DFT (r2SCAN) gives tetragonal MnNi$_9$Si$_2$ in P4/mmm, no. 123 an ω$_p$ of 3.26 eV, a root-mean-square Fermi velocity of 2.59 ×10⁵ m/s, a ρ·λ of 15.4 ×10⁻¹⁶ Ω m², a minimum plasma energy ħω_p of 3.14 eV, a ħω_p (max) of 3.31 eV and a ρλ along the most favorable axis of 15.2 ×10⁻¹⁶ Ω m². r2SCAN+U predicts that monoclinic AgCuO$_2$ in P2/m, no. 10 has an ω$_p$ of 2.62 eV, a root-mean-square Fermi velocity of 3.11 ×10⁵ m/s, a ρ·λ of 23.9 ×10⁻¹⁶ Ω m², a minimum plasma energy ħω_p of 1.10 eV, a ħω_p (max) of 3.66 eV and a ρλ along the most favorable axis of 12.2 ×10⁻¹⁶ Ω m².